Simulation summary

* GeLaO6Sb (P312, No. 149): r²SCAN net magnetic moment μ 0.00 Bohr magnetons per atom
* Ba6O8Zr (Fm-3m, No. 225): Boltzmann equation in r²SCAN r2SCAN BTE coherent share of κ_lat at 300 K 21.32 %, max/min LTC anisotropy at 300 K (DFT-r2SCAN + BTE) 1.00, smallest eigenvalue of the κ_L tensor at 300 K (r2SCAN-BTE) 1.81 W/mK, average phonon linewidth-to-frequency ratio at 300 K from the Boltzmann transport equation with r2SCAN 6.31 %, isotropic average of the lattice thermal conductivity tensor at 300 K (Boltzmann transport, r2SCAN meta-GGA) 1.81 W/mK, average lattice thermal conductivity at 300 K for a grain size of 20 nm (r2SCAN) 1.21 W/mK